Simulation summary

the reaction SiF(CH3)2* → Si(CH3)2* + F* on W(110); optB88-vdW//rev-vdW-DF2 (remark: the same calculation in rev-vdW-DF2 missed its lab check); activation barrier from the adsorbed reactant 0.47 eV
splitting of adsorbed SiBr3Cl into adsorbed SiBr3 and one chlorine adatom on the silicon-terminated (210) face of TiSi (axis lengths b < c < a); rev-vdW-DF2 (remark: this method missed its lab check; the path may rise further; only an estimate, as no saddle converged); activation barrier from the adsorbed reactant 0.18 eV; energy of the transition state relative to the gas-phase reactant -0.57 eV
SiICH2CHCH2(ads) → SiCH2CHCH2(ads) + I(ads) on Si-terminated PtSi(011) (axes b < a < c); r2SCAN+rVV10//rev-vdW-DF2 (remark: the same calculation in rev-vdW-DF2 missed its lab check); activation barrier from the adsorbed reactant 0.46 eV
elementary step CH3CH(CH3)NCCHN* → CH3C(CH3)NCCHN* + H* at the Co/Si-terminated (100) surface of CoSi; optB88-vdW//rev-vdW-DF2 (remark: the same calculation in rev-vdW-DF2 missed its lab check); activation barrier from the adsorbed reactant 1.13 eV